CHCCHC(a) → 2 CHC(a) over Ru(0001) | rev-vdW-DF2 (remark: not checked against measurements) | reaction energy for separately adsorbed reactants and products -0.01 eV
bare Mo(110) surface, reaction C2F3O* → CF3* + CO* at a full inhibitor layer of CF3COOH (bound by CF3COOH → C2OF3* + O* + ½ H2; 3.9 per nm²), 1.54 nm² of surface per supercell | optB88-vdW//r2SCAN+rVV10 (remark: r2SCAN+rVV10 missed its lab check on layers' densities and losses; the products may lie far above their lowest places) | E_rxn, adsorbed final state 1.33 eV